Calculations on a Hf$_{\mathrm{Y}}$ center in Y$_{2}$BiO$_{2}$ (yttrium bismuth oxide) (No. 139) (with 25% hafnium) with HSE06 (remark: doubtful: the average over energy may be far from the value at the Fermi level itself, and can even change the other way) yield a density of states within about 0.4 eV of the Fermi energy of 0.153 states/eV per atom.
With HSE06, we obtain for the (100) face of MgCd$_{4}$Se$_{5}$ (magnesium cadmium selenide) (No. 82) (19.1 Å thick film) an E$_{surf}$ of 0.64 J/m2.
Calculations on LaAgMoWO$_{8}$ (No. 82) with r2SCAN yield a theoretical electronic band gap of 2.90 eV.
Calculations on HfTiN$_{2}$O (No. 107) with HSE06 yield a theoretical largest spacing between adjacent energy levels near the Fermi level of 2.136 eV and a theoretical occupied-unoccupied gap of 2.136 eV.
With TASK, we obtain for the (001) face of MgAgF$_{4}$ (magnesium silver fluoride) (No. 14) (5.4 Å thick film) a vacuum work function of 6.88 eV.
Calculations on Lu2Te3 (Fddd) with PBEsol yield a volume per atom of 31.6 A^3/atom.
With r2SCAN, we obtain for a neutral V$_{\mathrm{O}}$ center (site 2 of 4) in Mg$_{6}$CdZnO$_{8}$ (magnesium cadmium zinc oxide) (No. 12) (32 atoms per supercell, pure elements as reference) an E$_{f}$ of 4.96 eV.
With mBEEF, we obtain for the (100) surface of CaNiSb2 (P4/nmm) (8.6 Å film) (remark: doubtful) a density of states within about 0.2 eV of the Fermi energy of 0.333 states/eV per atom.
Calculations on the (110) face of GdHg intermetallic (No. 221) (15.7 Å thick film) with PBEsol yield an E$_{surf}$ of 0.95 J/m2.
Calculations on a neutral V$_{\mathrm{Sb}}$ center in a sheet of GaAl$_{3}$N$_{3}$Sb (calculated in a cell of 32 atoms) with LDA (remark: doubtful) yield a vacuum work function of 4.65 eV.
With HSE06, we obtain for a Bi$_{\mathrm{Ca}}$ center in scheelite-type calcium wolframate (1 out of 8) a theoretical largest spacing between adjacent energy levels near the Fermi level of 4.332 eV, a theoretical occupied-unoccupied gap of 0.000 eV, a total spin moment per cell of 1 Bohr magnetons and a maximum site-projected spin moment of 0.187 Bohr magnetons.
With r²SCAN+rVV10, we obtain for the (0001) face of Ni$_{3}$Cu$_{2}$Al intermetallic (No. 164) (6.2 Å thick film) (remark: doubtful) a density of states within about 0.2 eV of the Fermi energy of 1.040 states/eV per atom.
With PBEsol, we obtain for a neutral V$_{\mathrm{Ag}}$ center in CsMgAgSe$_{2}$ (cesium magnesium silver selenide) (No. 12) (30 atoms per supercell, pure elements as reference) an E$_{f}$ of 1.20 eV.
Calculations on a (100) film of Ta4Rh5 (about 8 Å thick ({110} on the underlying cubic axes), with Ru for the outermost Rh) with HSE06 yield a theoretical electronic band gap of 0.00 eV.
Calculations on a Sc$_{\mathrm{Ta}}$ center (next to 12 Co, 3 Ta and 1 W) in Ta$_{2}$WMoCo$_{8}$ intermetallic (No. 156) (1 out of 6) with r2SCAN yield a substitution energy E$_{sub}$ of -0.14 eV.
Calculations on the (100) face of Co$_{2}$PtNi$_{4}$ intermetallic (No. 44) (3.8 Å thick film) with WC yield a vacuum work function of 4.40 eV.
Calculations on the (10-10) surface of Ti3ZnN (P63/mmc) (9.8 Å film) with LDA yield a density of states within about 0.2 eV of the Fermi energy of 0.871 states/eV per atom.
With optB88-vdW, we obtain for InPd2SbBi (C2/m) a volume per atom of 23.9 A^3/atom.
With PBEsol, we obtain for TiRhCoSn intermetallic (No. 216) (remark: not the ground state) a volume per atom of 14.6 A^3/atom.
Calculations on a Bi$_{\mathrm{Nb}}$ center (site 1 of 2) in Hf$_{2}$ZrNb$_{2}$S$_{10}$ (hafnium zirconium niobium sulfide) (No. 156) (1 out of 6) with HSE06+D3(BJ) yield a density of states within about 0.4 eV of the Fermi energy of 0.273 states/eV per atom.
With r2SCAN, we obtain for Mg$_{3}$MoN$_{3}$ (magnesium molybdenum nitride) (No. 63) an a-axis lattice constant of 8.386 Å, a b lattice parameter of 8.705 Å and a lattice constant c of 4.434 Å.
Calculations on a Lu$_{\mathrm{Y}}$ center (5-fold site) in Y$_{5}$Ir$_{3}$ intermetallic (No. 9) (1 out of 20) with rev-vdW-DF2 yield a density of states within about 0.4 eV of the Fermi energy of 0.703 states/eV per atom.
With r2SCAN, we obtain for a neutral N$_{\mathrm{i}}$ center in V$_{3}$N$_{2}$ (vanadium nitride) (No. 167) (V-rich case, periodic cell with 40 atoms) an E$_{f}$ of 2.24 eV.
Calculations on the tetragonal Mn₂YSi₂(100) surface (I4/mmm) (3.8 Å thick film) with TM yield a magnetization M of 1.09 μB/atom.